1. adsorbate reaction H₂* + F* ⟶ HF* + H* on the (111) surface of iridium: harmonic transition-state theory on rev-vdW-DF2 (remark: this method missed its lab check on barriers; a stray imaginary mode, so a lower structure may lie near; no saddle was found on the path) log10 of the forward rate constant in s⁻¹ at 200 °C, per site at unit coverages 13.0, log10 of the forward rate constant in s⁻¹ at 300 °C, per site at unit coverages 13.1, log10 of the forward rate constant in s⁻¹ at 400 °C, per site at unit coverages 13.1, log10 of the reverse reaction rate per site in s⁻¹ at unit coverages and 300 °C 7.7
2. CH₂CCH₂* → CH₂CCH* + H* on Al/Rh-terminated RhAl(110): harmonic transition-state theory on optB88-vdW//rev-vdW-DF2 (remark: the same calculation in rev-vdW-DF2 missed its lab check on barriers) base-10 logarithm of the forward reaction rate constant in s⁻¹ at 200 °C 4.8, base-10 logarithm of the forward reaction rate constant in s⁻¹ at 300 °C 6.4, base-10 logarithm of the forward reaction rate constant in s⁻¹ at 400 °C 7.4, log10 of the reverse reaction rate per site in s⁻¹ at unit coverages and 300 °C 3.9, log10 of the reaction probability per gas-surface collision at 300 °C 0.0
3. HCN* → CH* + N* on the Si-terminated TaSi₂(101̄2) surface: harmonic transition-state theory on RPBE//rev-vdW-DF2 base-10 logarithm of the forward reaction rate constant in s⁻¹ at 200 °C 4.5, base-10 logarithm of the forward reaction rate constant in s⁻¹ at 300 °C 6.0, base-10 logarithm of the forward reaction rate constant in s⁻¹ at 400 °C 7.1, log10 of the reaction probability per gas-surface collision at 300 °C -1.1
4. the reaction cyclo[C(CH2CH3)(SiCl)CHCHCHCH]* → (EtCp)* + SiCl* on Si-terminated NiSi2(111): harmonic transition-state theory on rev-vdW-DF2 (remark: this method missed its lab check on barriers; no saddle, as the path falls straight to the products) base-10 logarithm of the forward reaction rate constant in s⁻¹ at 200 °C 9.8, base-10 logarithm of the forward reaction rate constant in s⁻¹ at 300 °C 10.5, base-10 logarithm of the forward reaction rate constant in s⁻¹ at 400 °C 11.0, log10 of the reverse reaction rate per site in s⁻¹ at unit coverages and 300 °C 10.2
5. conversion of surface-bound cyclo[C(O)CH₂CH₂CHCHCH₂CH₂CH] to cyclo[C(O)CH₂CHCHCHCH₂CH₂CH] by O adatoms, with OH* as co-product, on Cu(111): harmonic transition-state theory on r2SCAN+rVV10//rev-vdW-DF2 (remark: the same calculation in rev-vdW-DF2 missed its lab check on barriers) log10 of the forward rate constant in s⁻¹ at 200 °C, per site at unit coverages 8.3, log10 of the forward rate constant in s⁻¹ at 300 °C, per site at unit coverages 9.0, log10 of the forward rate constant in s⁻¹ at 400 °C, per site at unit coverages 9.5, log10 of the reverse reaction rate per site in s⁻¹ at unit coverages and 300 °C 4.9
6. reaction AlH(CH3CH(CH3)O)* → AlH* + CH3CH(CH3)O* on Al-terminated γ-TiAl(110): harmonic transition-state theory on rev-vdW-DF2 (remark: this method missed its lab check on barriers) base-10 logarithm of the forward reaction rate constant in s⁻¹ at 200 °C 7.0, base-10 logarithm of the forward reaction rate constant in s⁻¹ at 300 °C 7.9, base-10 logarithm of the forward reaction rate constant in s⁻¹ at 400 °C 8.6, log10 of the reverse reaction rate per site in s⁻¹ at unit coverages and 300 °C 9.4
7. reaction C6H6* → CHCHCHCHCHCH* on Ni(111): harmonic transition-state theory on r2SCAN+rVV10//rev-vdW-DF2 (remark: the same calculation in rev-vdW-DF2 missed its lab check on barriers) base-10 logarithm of the forward reaction rate constant in s⁻¹ at 200 °C 2.2, base-10 logarithm of the forward reaction rate constant in s⁻¹ at 300 °C 4.1, base-10 logarithm of the forward reaction rate constant in s⁻¹ at 400 °C 5.4, log10 kr (s⁻¹) for the reverse reaction at 300 °C 9.8, log10 of the reaction probability per gas-surface collision at 300 °C 0.0
8. Al–I bond cleavage (Al(Me-amd)I* → Al(Me-amd)* + I*) on the Al/Co termination of CoAl(110), Me-amd: N,N'-dimethylacetamidinate: harmonic transition-state theory on optB88-vdW//rev-vdW-DF2 (remark: the same calculation in rev-vdW-DF2 missed its lab check on barriers; a bond is so stretched that an adsorbate may be little more than its pieces) base-10 logarithm of the forward reaction rate constant in s⁻¹ at 200 °C 10.7, base-10 logarithm of the forward reaction rate constant in s⁻¹ at 300 °C 11.0, base-10 logarithm of the forward reaction rate constant in s⁻¹ at 400 °C 11.2
9. SiClI* → SiI* + Cl* on the Si-terminated CoSi₂(111) surface: harmonic transition-state theory on rev-vdW-DF2 (remark: this method missed its lab check on barriers) base-10 logarithm of the forward reaction rate constant in s⁻¹ at 200 °C 5.9, base-10 logarithm of the forward reaction rate constant in s⁻¹ at 300 °C 7.1, base-10 logarithm of the forward reaction rate constant in s⁻¹ at 400 °C 7.9, log10 of the reverse reaction rate per site in s⁻¹ at unit coverages and 300 °C 7.3
10. reaction Ru(EtCp)(dmpd)* → Ru(EtCp)* + dmpd* on Ru(0001) precovered with 0.6 dmpd per nm², 1.59 nm² cell, dmpd: 2,4-dimethylpentadienyl: harmonic transition-state theory on r2SCAN+rVV10//rev-vdW-DF2 (remark: the same calculation in rev-vdW-DF2 missed its lab check on clean surfaces' barriers; the path may rise further; only an estimate, as no saddle converged; may be too fast, as any rise to the separated fragments isn't counted; further bonds break past the saddle) base-10 logarithm of the forward reaction rate constant in s⁻¹ at 200 °C 3.2, base-10 logarithm of the forward reaction rate constant in s⁻¹ at 300 °C 4.7, base-10 logarithm of the forward reaction rate constant in s⁻¹ at 400 °C 5.7
11. step in which adsorbed CH₂CH and adsorbed O react to give adsorbed CH₂C and adsorbed OH on Rh(211): harmonic transition-state theory on RPBE//rev-vdW-DF2 log10 of the forward rate constant in s⁻¹ at 200 °C, per site at unit coverages 1.4, log10 of the forward rate constant in s⁻¹ at 300 °C, per site at unit coverages 3.3, log10 of the forward rate constant in s⁻¹ at 400 °C, per site at unit coverages 4.7, log10 of the reverse reaction rate per site in s⁻¹ at unit coverages and 300 °C 0.8
12. CH₃OH* → CH₃* + OH* on TiSi₂(021) (C49, Si-term., a < c < b): harmonic transition-state theory on optB88-vdW//rev-vdW-DF2 (remark: the same calculation in rev-vdW-DF2 missed its lab check on barriers; a structure isn't fully relaxed; a lower path, on which other bonds change too, may exist) base-10 logarithm of the forward reaction rate constant in s⁻¹ at 200 °C 7.6, base-10 logarithm of the forward reaction rate constant in s⁻¹ at 300 °C 8.7, base-10 logarithm of the forward reaction rate constant in s⁻¹ at 400 °C 9.4, log10 of the reverse reaction rate per site in s⁻¹ at unit coverages and 300 °C -10.4, log10 of the reaction probability per gas-surface collision at 300 °C -3.1